[HSE06 ΔSCF on r²SCAN+rVV10 geometries] hydroxylated anatase TiO2(001) surface (4.7 terminal OH/nm²), C atom (bonded to 3 H and C; 2.2 Å above the adsorbate-free surface's top heavy atom) of intact adsorbed iPrOH, at a coverage of 0.78/nm² (remark: not checked against measurements; the real surface's full reconstruction is left out): core-level C 1s binding-energy shift (relative to C bonded to 3 H and C in gaseous iPrOH) = -0.23 eV
[optB88-vdW//rev-vdW-DF2] adsorbed Pt(CH3)3 on the Si-terminated (011) facet of PtSi (axes chosen so that b < a < c) (remark: the same calculation in rev-vdW-DF2 missed its lab check; some starts fell apart, so it may be short-lived): formation energy E_f with respect to solid platinum and gaseous CH4 and H2 = 1.72 eV